Calculated properties

Cu<sub>7</sub>As (copper arsenide) (Pmmn); r2SCAN+rVV10; interband ε2 (0.5 eV) 156; interband ε2 (0.75 eV) 84; interband ε2 (1 eV) 31; interband ε2 (1.25 eV) 15; interband ε2 (1.5 eV) 10; interband ε2 (2 eV) 10
NaPtIn5 (P4/mmm); r2SCAN meta-GGA; interband ε2 (3 eV) 10; interband ε2 (5 eV) 3.9
intermetallic Pd<sub>15</sub>GaBi<sub>4</sub> (P4/mmm); r2SCAN meta-GGA; interband ε2 (0.5 eV) 36; interband ε2 (0.75 eV) 26; interband ε2 (1 eV) 35; interband ε2 (1.25 eV) 33; interband ε2 (1.5 eV) 37; interband ε2 (2 eV) 36
Ba<sub>2</sub>Pt<sub>3</sub>AgSb<sub>4</sub> (barium platinum silver antimonide) (P-4m2); r2SCAN+rVV10; interband ε2 (3 eV) 10; interband ε2 (5 eV) 7.2
Ca2ScNi3As4 (P-4m2); r2SCAN meta-GGA; interband ε2 (3 eV) 11; interband ε2 (5 eV) 8.2
intermetallic Au<sub>5</sub>Zn<sub>7</sub> (C2/m); r2SCAN meta-GGA; interband ε2 (0.5 eV) 99; interband ε2 (0.75 eV) 80; interband ε2 (1 eV) 53; interband ε2 (1.25 eV) 32; interband ε2 (1.5 eV) 23; interband ε2 (2 eV) 15
WRh3 (P63/mmc); r2SCAN meta-GGA; interband ε2 (3 eV) 41; interband ε2 (5 eV) 10
YCuGe<sub>2</sub> (yttrium copper germanide) (P2<sub>1</sub>/m); r2SCAN meta-GGA; interband ε2 (0.5 eV) 42; interband ε2 (0.75 eV) 44; interband ε2 (1 eV) 39; interband ε2 (1.25 eV) 34; interband ε2 (1.5 eV) 31; interband ε2 (2 eV) 27